Simulation summary

| crystal | system | theory | remark | shortest O–Zn bond length [angstrom] | largest bonded O–Zn distance [angstrom] |
|---|---|---|---|---|---|
| wurtzite ZnO(10-10) bearing 11.9 F per nm² after fluorination | surface O atom (bonded to 3 Zn; 2.7 Å below the adsorbate-free surface's top heavy atom) beside intact adsorbed hexafluoroacetylacetone (enol), surface concentration Γ = 0.75 nm⁻² | r2SCAN+rVV10 | the surface is metastable, as it has a lower form; at best metastable, as a reacted form is lower; a bond of the surface opens | 1.87 | 1.91 |